compound & symmetry & system & functional & remark & result \\
\hline
GaAs & - & ε_[110] = +1.5%, uniaxial & LDA & - & energy difference ΔE with respect to the unstrained lattice 1.784 meV per atom; uniaxial stress σ (positive in tension) 1.670 GPa \\
YInN₂ & P2₁/m, no. 11 & - & LDA & doubtful: it includes the strain energy of another functional's geometry & ΔEf -1.1 eV/atom \\
PtNi₅ & P3̄m1, no. 164 & - & revPBE & - & near-Fermi-level density of states (DOS, window half-width ≈ 0.2 eV) 1.570 states/eV per atom; spin polarization near the Fermi level -77.13 %; maximum atom-resolved spin moment 0.716 μ_B \\
FeNi2 & I4/mmm & - & EAM (force field) & without LO-TO splitting & highest-frequency Γ mode without LO–TO splitting 262 cm⁻¹ \\